First-principles data

Within r2SCAN meta-GGA, a Zn atom (bonded to 4 O; to 5 O without the defect; 2.96 Å from the defect) at an O vacancy (charge +2; the missing O was bonded to 1 In, 1 Ga and 2 Zn; nearest metals Zn at 2.2 Å, In at 2.5 Å, Ga at 2.7 Å, Zn at 3.0 Å and In at 3.5 Å) in amorphous InGaZnO4 (cooled at 3 K/ps) (remark: not checked against measurements; a learned potential made the glass; includes a lasting rearrangement of the glass; without the cell's charged background, about 0.2 eV higher per unit of positive charge; with the core hole its sign may differ) is found to have a Zn 1s binding energy shift without final-state effects, relative to the Zn average in the defect-free film of 0.13 eV and a Zn 1s binding energy shift without final-state effects, relative to the same atom in the absence of the defect of 0.28 eV.